formula	symmetry	functional	result
Sc8GeP3Te4	R-3m	DFT-r2SCAN	colour CIELAB (L*) 66; colour CIELAB (a*) 3; colour CIELAB (b*) 2; colour CIELAB (C*) 3
Ti3CrCo2	Cmmm	DFT-r2SCAN	mean Bader charge (Ti) 1.19 e; mean Bader charge (Cr) -0.84 e; mean Bader charge (Co) -1.37 e
TlInAt2	R-3m	r2SCAN+rVV10	field gradient Vzz (At) -0.115 ×10²¹ V/m²; field gradient's asymmetry (At) 0.00
AgRhSe2	C2/m	r2SCAN shifted to the HSE06 gap	calculated onset above band gap 0.48 eV; onset of direct absorption at 10 per μm 1.41 eV; direct absorption at 589 nm 45 per μm; efficiency of an ideal solar cell 0.5 μm thick by direct absorption 16.6 %
CsRhS2	R-3m	DFT-r2SCAN	nearest neighbours (Rh–S) 2.43 Å; nearest neighbours (Cs–S) 3.37 Å
Sr3Cu2	R-3	DFT-r2SCAN	bulk modulus 22 GPa
Mn2Ni9In	P4/mmm	DFT-r2SCAN	quadrupole coupling size (In) 17.5 MHz; highest NQR line (In) 2.91 MHz
NaCrF6	P-1	DFT-HSE06	calculated least direct gap 2.83 eV